According to PBE, PtNiGe2 in P2_1/c has a density of states within about 0.4 eV of the Fermi energy of 0.297 states/eV per atom.
At the WC level, ZrTa3Nb4N8 in P3m1 shows a density of states within about 0.4 eV of the Fermi energy of 0.239 states/eV per atom.
According to PBEsol, Sr4RuIrO8 in C2/m (-2% biaxial strain in the (010) plane) has a density of states within about 0.4 eV of the Fermi energy of 0.431 states/eV per atom, a DOS spin polarization near EF of -0.45 %, a strain energy of 8.532 meV atom⁻¹ and a mean in-plane stress σ∥ (positive = tensile) of -5.280 GPa.
According to PBE, VPt3Se8 in P2/m has a density of states within about 0.4 eV of the Fermi energy of 0.391 states/eV per atom, a DOS spin polarization near EF of 49.21 % and a highest spin moment of any atom of 1.452 μB.
According to LDA, Cu3S2Se in P-6m2 (uniaxially strained by -2.4% along [0001]) has a density of states within about 0.4 eV of the Fermi energy of 0.320 states/eV per atom, a strain energy of 5.176 meV atom⁻¹ and an axial stress under uniaxial loading (tensile positive) of -4.057 GPa.
At the PBE level, GeSSe in P3m1 shows a density of states within about 0.4 eV of the Fermi energy of 0.211 states/eV per atom.
According to WC, Zr5TiN6 in P-3m1 has a density of states within about 0.4 eV of the Fermi energy of 0.339 states/eV per atom.
According to LDA, Ni4SiGe3 in P21/m (+0.8% biaxial strain in the (010) plane) has a density of states within about 0.4 eV of the Fermi energy of 0.290 states/eV per atom, a strain energy of 0.959 meV atom⁻¹ and a mean in-plane stress σ∥ (positive = tensile) of 1.171 GPa.
According to PBEsol, LiInB2C2 in Imm2 (same cell size and shape as LiAgB2C2) has a density of states within about 0.4 eV of the Fermi energy of 0.182 states/eV per atom.
According to revPBE, NbTi2VO8 in Cmm2 has a density of states within about 0.4 eV of the Fermi energy of 0.368 states/eV per atom, a DOS spin polarization near EF of 82.96 % and a highest spin moment of any atom of 1.522 μB.
According to PBEsol, NbVO4 in Cmmm ((001) in-plane biaxial strain of +2.25%) (remark: not the ground state; doubtful) has a density of states within about 0.4 eV of the Fermi energy of 0.674 states/eV per atom.
According to PBE, cubic strontium cobaltate (in the ferromagnetic phase) has a density of states within about 0.4 eV of the Fermi energy of 0.702 states/eV per atom, a DOS spin polarization near EF of -72.06 % and a highest spin moment of any atom of 1.853 μB. Experimentally, SrCoO3 (cubic perovskite, Pm-3m) has an ordered moment of 2.5 μB (single crystal, for Co, high-pressure synthesis).